Simulation summary

When Janus SnSeS (space group P3m1) is calculated with r²SCAN+rVV10, the density of states effective mass for electrons is 1.5 m₀, the conduction band effective density of states N_c at room temperature is 4.5e+19 cm^-3, the spacing of the two lowest CBs is 3.35 eV, the effective mass of a hole (m*_h) is 1.0 m₀, the valence band DOS mass is 5.8 m₀ and the valence band effective density of states N_v at room temperature is 3.5e+20 cm^-3.